Computed values

r2SCAN+rVV10 predicts that hexagonal GaNi2Y in P6_3/mmc has a bulk elastic modulus of 105 GPa.

HSE06 predicts that rhombohedral Cl3RbSr in R-3 has a cell volume per atom of 37 Å³ per atom.

r²SCAN gives orthorhombic CaMgP2Sr in Cmc2_1 a cell volume per atom of 25 Å³ per atom.

r2SCAN+rVV10 gives tetragonal CuNaTe in P4/nmm a calculated E_g^dir of 1.25 eV.

r2SCANh gives trigonal Ba8O48Pt7Te8Zr in P312 a calculated E_gap with SO coupling of 3.47 eV, a volumetric mass density of 6.49 g/cm3 and an energy relative to competing phases of -1 meV per atom.

r2SCAN+rVV10 gives rhombohedral Ni3S3Tl in R-3 a modulus of rigidity of 23 GPa and a modulus of elasticity of 60 GPa.

r²SCAN gives G-phase Co16Sc6Si7 a bulk elastic modulus of 161 GPa.

r²SCAN predicts that Zr3CdO in Cmcm has a bulk elastic modulus of 131 GPa.

HSE06+D3 predicts that Cs3Hg2MnCl9 in P-3m1 has a calculated bandgap energy of 1.2 eV.

r²SCAN predicts that Ce2Si2O7 in P21/c has a modulus of rigidity of 35 GPa and a modulus of elasticity of 92 GPa.

r²SCAN predicts that monoclinic Cd4S6Si in Cc has a modulus of rigidity of 19 GPa and a modulus of elasticity of 50 GPa.

r²SCAN gives a (210)-oriented orthorhombic GaPSr surface in Pnma an E_vac − E_F of 3.3 eV.

the study of a defect (r2SCAN, against HSE06's band edges) gives a gold-on-magnesium substitution in orthorhombic magnesium heptaboride in Imma a defect formation energy at mid-gap under the most favorable growth conditions of 2.49 eV.

r²SCAN gives orthorhombic AlFe3Pt4 in Pmmm a bulk elastic modulus of 211 GPa.

r2SCAN+U+rVV10 predicts that a (001)-oriented monoclinic divanadium trioxide surface has a surface energy per unit area of 1.9 J m⁻².

HSE06 predicts that triclinic Bi4O11Ta2 in P-1 has a calculated E_g^dir of 4.08 eV and a calculated E_gap with SO coupling of 3.65 eV.

r²SCAN gives monoclinic CrN48W7Zr24 in Cm a cell volume per atom of 12 Å³ per atom.

r²SCAN predicts that the (021) surface of Ti2VPt5 in Ibam has a surface energy per unit area of 1.9 J m⁻².

the study of a defect (r2SCAN+rVV10, against HSE06's band edges) predicts that an interstitial nickel atom in CdI2-type silicon(IV) sulfide has a defect formation energy at mid-gap under the most favorable growth conditions of 0.48 eV and an interstitial formation energy at mid-gap (elemental reference) of -0.04 eV.

r²SCAN gives cubic BaO3Sc in Pm-3m a maximum magnetic moment on an individual atom of 0.34 μ_B, a saturation magnetization of 0.16 T and an energy of the lowest non-ferromagnetic order relative to the ferromagnetic state of 22 meV per magnetic atom.

RPBE predicts that a (10-1)-oriented monoclinic AgAl3As2Te2 surface in C2 has an E_ads(H) from RPBE of 0.47 eV.

HSE06 gives TiO(SO4) in C2/c a calculated bandgap energy of 4.3 eV.

r²SCAN predicts that triclinic Ag2C3S3 in P-1 has an E_form of 0.1 eV/atom.

the study of doping limits (r2SCAN+rVV10, against HSE06's band edges) predicts that Th2S3-type dititanium trioxide has an n-type doping limit below the conduction band minimum of -0.87 eV and a p-type doping limit relative to the valence band maximum of -1.35 eV.